crystal & case & theory & remark & isotropic ¹¹⁹Sn hyperfine coupling constant A_iso [MHz] & ¹¹⁹Sn dipolar hyperfine coupling T (A∥ = a_iso + 2T) [MHz] \\
\hline
rutile SnO₂ & tin-site gold (AuSn), charge -1, spin 1, about D2h symmetry, nucleus: Sn with 6 O at 2.02 to 2.07 Å, 3.72 Å from the atom with the most spin, mean of 4 alike & HSE06 & the ground state is unsure; the isotropic part lacks core polarization & -16.7 & -2.75 \\